Computed values

When a-Ge19Te47S34 (at.%) is calculated with r2SCAN+rVV10 (remark: a learned potential made the glass), the harmonic heat capacity at 100 K is 0.196 kJ/(kg K), the harmonic heat capacity at 150 K is 0.233 kJ/(kg K), the harmonic heat capacity at 200 K is 0.254 kJ/(kg K), the harmonic heat capacity at 250 K is 0.266 kJ/(kg K), the harmonic heat capacity at room temperature is 0.274 kJ/(kg K) and the harmonic heat capacity at 400 K is 0.282 kJ/(kg K).

When a-TiO2–Nb2O5–Ta2O5 (77.3 mol% TiO2, 18.4 mol% Nb2O5, 4.3 mol% Ta2O5) is calculated with r2SCAN+rVV10 (remark: a learned potential made the glass; this method failed its lab check; its conductivities tend to be low), the 600 K thermal conductivity by the Allen-Feldman (AF) method is 1.24 W/mK.

When a-In2O3–Al2O3–SnO2 (33.1 mol% In2O3, 32.2 mol% Al2O3, 34.7 mol% SnO2) is calculated with r2SCAN+rVV10 (remark: a learned potential made the glass), the mass density (ρ) is 5.572 g/cm3, the Young's modulus (Y) is 124.832 GPa, the cation coordination number (mean) is 5.268, the mean bond length ⟨d⟩ is 2.021 Å and the E_form is -2.319 eV per atom.

When amorphous Sn6Se94 is calculated with r2SCAN+rVV10 (remark: a learned potential made the glass; its conductivities tend to be high), the k_min(300 K) in the Cahill-Pohl model is 0.22 W/mK, the Cahill–Pohl κ_min in the high-temperature limit is 0.23 W/mK, the longitudinal sound speed cL is 1.96 km/s and the transverse sound velocity is 1.03 km/s.